Simulation summary

A15 Mo3Ge [Pm-3n] was studied in PBE, where its ΔEf equals -0.15 eV/atom. In the lab, it shows a formation enthalpy of -21 kJ/mol, or -0.0544 eV/atom.